Calculated properties

formula	space group	case	method	remark	result
TiC	Fm-3m	O trapped at a vacancy of Ti, O next to 5 Ti and 2 C, host C displaced off the lattice sites, including the vacancy's formation, O taken from O2 gas, removed Ti referred to the pure element	r2SCAN	not checked against measurements	solution energy (without zero-point energy) 1.37 eV; solution energy (with zero-point energy) 1.40 eV
bare TiN(100)	-	surface Ti atom (bonded to 5 N, and to O of the adsorbate; 0.1 Å below the adsorbate-free surface's top heavy atom) beside intact adsorbed COS, coverage 0.86 per nm²	r²SCAN ΔSCF on r²SCAN+rVV10 geometries	its lab check passed, but had no case like this; its calibration, in a metal, may not carry over	core-level Ti 2p3/2 binding energy (from the Fermi level, calibrated to one measured line) 454.97 eV
zirconium disilicide (ZrSi2)	Cmcm	solute Au atoms, chemical-potential range limited by precipitation of the pure elements or by vacancies forming spontaneously, without other compounds as competing phases	PBEsol on r²SCAN geometries	not checked against measurements	equilibrium activation energy of diffusion as an interstitial, from its most stable site (Zr-rich) 4.66 eV; equilibrium activation energy of diffusion as an interstitial, from its most stable site (Si-rich) 3.52 eV
CO on GaAs(110) where each outermost Ga holds one OH and each outermost As holds one H	-	coverage 0.74 per nm², reacted: CHO2 (with OH from the surface, on Ga)	RPBE-D3//r²SCAN+rVV10	not checked against measurements; the surface is metastable, as it has a lower form; other products may be lower	reactive adsorption energy from the gas (negative if exothermic) -0.92 eV